Computed values

crystal  space group  functional  remark  energy of mixing from Ba3PbO5 and Sr3PbO5 in the P-43m structure [meV/atom]
BaSr2PbO5  P-42m  WC  doubtful: it includes the strain energy of another functional's geometry  4.329